First-principles data

[HSEsol] Sb2SSeTe in P21/m, +2% biaxial strain in the (010) plane: theoretical band gap = 0.57 eV
[r2SCAN+rVV10] ZrCo3Al2 in P4/mmm: density of electronic states g(E) within roughly 0.2 eV on either side of the Fermi level = 0.494 states/eV per atom
[PBEsol] intermetallic NiCo2Pt in P4/mmm (remark: without LO-TO splitting): ω_max(Γ) = 250 cm^-1
[PET-MAD-S 1.6+D3(BJ) (machine-learned potential)] MgCd5S6 (magnesium cadmium sulfide) in Cm: mean atomic volume = 24.5 Å3/atom
[r2SCAN+rVV10] HfNbCSb in P63mc: density of electronic states g(E) within roughly 0.2 eV on either side of the Fermi level = 0.267 states/eV per atom
[SG4] intermetallic ScV2Ga4 in I4/mmm: density of electronic states g(E) within roughly 0.2 eV on either side of the Fermi level = 0.519 states/eV per atom
[MS0] intermetallic BaCu2Al in P63/mmc: density of electronic states g(E) within roughly 0.2 eV on either side of the Fermi level = 0.522 states/eV per atom
[rVV10] RhAlBr6 in C2: theoretical band gap = 1.36 eV
[HISS] AuIrO2 (gold iridium oxide) in P63/mmc: electron effective mass m* = 0.72 m0
[rVV10] HfSn2S6 (hafnium tin sulfide) in R-3, at 1 GPa (remark: without LO-TO splitting): ω_max(Γ) = 317 cm^-1
[PBEsol+D3] GaPS2Se2 in P1: electron effective mass m* = 0.94 m0
[TASK] AsN2F5 in Immm (remark: doubtful): direction-averaged hole mass mh (harmonic mean) = 5.955 m0